Formula	Symmetry	experimental value	Functional	Remark	Result
tetragonal ZnSrAsF	P4/nmm, tetragonal	-	DFT-PBEsol	doubtful	ν_H 0.268; speed of sound (shear waves, polycrystal) 2.447 km s⁻¹; Debye temperature from elastic wave velocities 305.2 K
CaH2	Fm-3m	-	PET-OMAD-S (machine-learned potential)	-	ν_H 0.211; polycrystalline longitudinal sound velocity 7.018 km s⁻¹; speed of sound (shear waves, polycrystal) 4.247 km s⁻¹; Debye temperature from elastic wave velocities 598.4 K
cubic AlRuSr₂O₆	Fm3̄m, cubic	-	HSE12s	not the ground state	ν_H 0.245; polycrystalline longitudinal sound velocity 7.773 km s⁻¹; speed of sound (shear waves, polycrystal) 4.516 km s⁻¹; Debye temperature from elastic wave velocities 667.8 K
cubic AlLu₃N	Pm3̄m, cubic	-	DFT-PBEsol	-	ν_H 0.196; polycrystalline longitudinal sound velocity 4.681 km s⁻¹; speed of sound (shear waves, polycrystal) 2.879 km s⁻¹; Debye temperature from elastic wave velocities 352.9 K
TiTaWAl	Pmmm	-	DFT-PBEsol	-	ν_H 0.349; polycrystalline longitudinal sound velocity 4.869 km s⁻¹; speed of sound (shear waves, polycrystal) 2.344 km s⁻¹; Debye temperature from elastic wave velocities 311.2 K
fluorite-type cobalt disilicide	-	Debye temperature 520 K (calorimetric, low-temperature specific heat)	DFT-PBEsol	-	ν_H 0.317; polycrystalline longitudinal sound velocity 7.731 km s⁻¹; speed of sound (shear waves, polycrystal) 4.005 km s⁻¹; Debye temperature from elastic wave velocities 575.2 K
RuCuAl2	Cm	-	DFT-PBEsol	-	ν_H 0.341; polycrystalline longitudinal sound velocity 5.855 km s⁻¹; speed of sound (shear waves, polycrystal) 2.877 km s⁻¹; Debye temperature from elastic wave velocities 408.0 K
cubic Ni₂Ti	Fd3̄m, cubic	-	DFT-HSE06	-	ν_H 0.330; polycrystalline longitudinal sound velocity 6.381 km s⁻¹; speed of sound (shear waves, polycrystal) 3.215 km s⁻¹; Debye temperature from elastic wave velocities 466.3 K
orthorhombic NiPtCo	Imm2, orthorhombic	-	DFT-PBEsol	-	ν_H 0.303; polycrystalline longitudinal sound velocity 5.265 km s⁻¹; speed of sound (shear waves, polycrystal) 2.799 km s⁻¹; Debye temperature from elastic wave velocities 405.4 K
Tl2NaIrF6	Fm-3m	-	DFT-PBEsol	-	ν_H 0.349; polycrystalline longitudinal sound velocity 3.036 km s⁻¹; speed of sound (shear waves, polycrystal) 1.464 km s⁻¹; Debye temperature from elastic wave velocities 197.0 K
rock-salt SrS	Fm-3m	-	DFT-r2SCAN	-	ν_H 0.226; polycrystalline longitudinal sound velocity 5.257 km s⁻¹; speed of sound (shear waves, polycrystal) 3.127 km s⁻¹; Debye temperature from elastic wave velocities 340.9 K
cubic RuYK₂O₆	Fm3̄m, cubic	-	DFT-r2SCAN	-	ν_H 0.267; polycrystalline longitudinal sound velocity 7.226 km s⁻¹; speed of sound (shear waves, polycrystal) 4.072 km s⁻¹; Debye temperature from elastic wave velocities 561.1 K